rhombohedral Y3B (R-3m) by PET-OMat-S (machine-learned potential) → frequency of the lowest Γ-point optical mode (negative values denote imaginary frequencies) 38.63 cm^-1
tetragonal Ca2Ag5Al2 (P4/mmm) by DFT (LDA) → frequency of the lowest Γ-point optical mode (negative values denote imaginary frequencies) 27.71 cm^-1
trigonal Rh2In3 (P-3m1) by DFT-PBEsol → frequency of the lowest Γ-point optical mode (negative values denote imaginary frequencies) 105.0 cm^-1
Sc5In4Sn (P4/mmm) by PET-OMAD-S (machine-learned potential) → frequency of the lowest Γ-point optical mode (negative values denote imaginary frequencies) 43.21 cm^-1
tetragonal URhGa5 (P4/mmm), +2.4% [100] uniaxial strain, lateral dimensions fixed by DFT-r2SCAN → frequency of the lowest Γ-point optical mode (negative values denote imaginary frequencies) 94.53 cm^-1
cubic RbBaRhF6 (F-43m) by PET-MAD-S 1.6 (machine-learned potential) → frequency of the lowest Γ-point optical mode (negative values denote imaginary frequencies) 59.23 cm^-1
KNCO (R3m) by DFT-PBEsol → frequency of the lowest Γ-point optical mode (negative values denote imaginary frequencies) 112.8 cm^-1, average ε∞ 2.074, static refractive index n(0) averaged over directions 1.440, ne − no 0.229
orthorhombic Hg3ZnS4 (Amm2) by DFT-PBEsol → frequency of the lowest Γ-point optical mode (negative values denote imaginary frequencies) 19.86 cm^-1
orthorhombic Ni3Pd3Ga2 (Pmmm) by HSEsol (remark: doubtful) → frequency of the lowest Γ-point optical mode (negative values denote imaginary frequencies) 87.39 cm^-1
Ga2Al4P3As3 (Pm) by MACE-MPA-0+D3(BJ) (machine-learned potential) → frequency of the lowest Γ-point optical mode (negative values denote imaginary frequencies) 67.71 cm^-1
monoclinic HfZr2PdNi3P4 (Pm) by SevenNet-l3i5 (machine-learned potential) → frequency of the lowest Γ-point optical mode (negative values denote imaginary frequencies) 86.65 cm^-1
GaAl3P4 (Pmm2), +0.75% biaxial strain in the (100) plane by GAM → frequency of the lowest Γ-point optical mode (negative values denote imaginary frequencies) 116.0 cm^-1, average ε∞ 7.832, static refractive index n(0) averaged over directions 2.799
monoclinic ZrV3Co4Ge4 (Pm) by MACE-MPA-0 (machine-learned potential) → frequency of the lowest Γ-point optical mode (negative values denote imaginary frequencies) 68.03 cm^-1
PtIr2Si2 (P-3m1) by PET-OMat-S (machine-learned potential) → frequency of the lowest Γ-point optical mode (negative values denote imaginary frequencies) 119.7 cm^-1
tetragonal Sn3SeTe2 (I4/mmm), at the lattice parameters of Pb3SeTe2 by PET-OMAD-S (machine-learned potential) → frequency of the lowest Γ-point optical mode (negative values denote imaginary frequencies) -75.15 cm^-1
CaAuHg3 (I4mm) by DFT-PBEsol → frequency of the lowest Γ-point optical mode (negative values denote imaginary frequencies) 33.72 cm^-1